Computed values

We ran r2SCAN+rVV10 on one CH4 molecule on free-standing monolayer h-BN with a triangular 16-atom hole (ten B and six N) whose 12 rim atoms are replaced by O (weakly bound in the physisorption well above the upper face, relaxed defect asymmetric between its faces) and found that its height of its centre of mass above the sheet's mid-plane is 3.30 Å, its lateral distance of its centre of mass from the defect's centre is 5.30 Å, its Bader charge of the molecule is 0.00 e, its shortest distance from the molecule's H to the sheet's B is 3.01 Å, its shortest distance from the molecule's C to the sheet's B is 3.47 Å and its shortest distance from the molecule's C to the sheet's N is 3.37 Å.